Simulation summary

compound, space group, case, method, remark, result
Na3Sb, "Pmm2, #25", at the lattice parameters of Ag3Sb, GGA-PBE, -, average nearest-neighbor distance ⟨dNN⟩ 2.966 angstrom; average distance from the Na site to its 12 nearest neighbors 3.067 angstrom
Co2TiAg, "Pmm2, #25", -, r²SCAN, doubtful, electronic DOS in a window of about ±0.2 eV centered on the Fermi energy 0.651 states/eV per atom; ⟨vF⟩ 2.905 10⁵ m/s; spin polarisation in the vicinity of the Fermi level -24.92 %; largest single-site spin moment (m_max) 1.640 Bohr magnetons
In2TeSe, -, sheet, LDA, doubtful, conduction band minimum below the vacuum level 4.36 eV
Re3Mn3Sn2, "Pm, #6", -, LDA, -, total magnetic moment per atom 0.40 Bohr magnetons per atom